Simulation summary

DFT (PBEsol) run on CaGe2NiSi (I4mm, #107) finished: mean density of states in a window of roughly ±0.2 eV centred on EF = 0.317 states/eV per atom, G_VRH = 42.63 GPa, Hill Young's modulus EH = 111.1 GPa, elastic stiffness constant C11 = 137.3 GPa, elastic stiffness constant C12 = 68.25 GPa, elastic stiffness constant C13 = 72.09 GPa